| Compound | Case | Method | Remark | E<sub>TS</sub> − E(separated reactants) [eV] | Activation energy from the adsorbed state [eV] | Reaction energy from the separated reactants to the adsorbed products [eV] | ΔE<sub>r</sub> for non-interacting reactants going to non-interacting products [eV] |
|---|---|---|---|---|---|---|---|
| a-SiO<sub>2</sub> (4.1 OH/nm²) | reaction O-H* + MoO2Cl2 → O-MoO2Cl* + HCl at a full inhibitor layer of HCOOH (bound by HCOOH + OH* → CHO2* + H2O; 4.1 per nm²), less one molecule per cell,, surface cell area 1.45 nm² | r2SCAN+rVV10 | not checked against measurements; one patch of a glass that a learned potential made; the slab has a lower form | 0.18 | 1.22 | -0.24 | 0.21 |